DFT results

We ran r2SCAN+rVV10 and r2SCAN on HgZnSe2 (Cm) (remark: signs depend on the cell's orientation) and found that its piezoelectric strain coefficient d11 is 5.2 pC/N, its piezoelectric strain coefficient d12 is -2.7 pC/N, its piezoelectric strain coefficient d13 is -2.7 pC/N, its piezoelectric strain coefficient d15 is 5.6 pC/N, its piezoelectric strain coefficient d24 is -9.2 pC/N and its piezoelectric strain coefficient d26 is -4.8 pC/N.
We ran DFT (r2SCAN) on AgCu₂PS₄ (Pmn2₁, No. 31) (remark: signs depend on the cell's orientation) and found that its piezoelectric strain coefficient d15 is 4.9 pC/N, its piezoelectric strain coefficient d24 is 3.8 pC/N, its piezoelectric strain coefficient d31 is 2.5 pC/N, its piezoelectric strain coefficient d32 is 1.1 pC/N and its piezoelectric strain coefficient d33 is -3.3 pC/N.